DFT results

* CaTiO$_3$ (space group Cmcm): r2SCAN (remark: has imaginary modes; without LO-TO splitting) maximum zone-center phonon frequency (no LO-TO splitting) 831 cm⁻¹